TS for inward diffusion of B at Cu(100), 1.7 B/nm², most stable surface site ↔ most stable subsurface site within the top 2.15 Å
functional: rev-vdW-DF2
height of B relative to the top atomic plane of the clean surface: -0.27 Å
minimum B–Cu interatomic distance: 1.92 Å
atoms-in-molecules (AIM) charge of boron: -0.15 e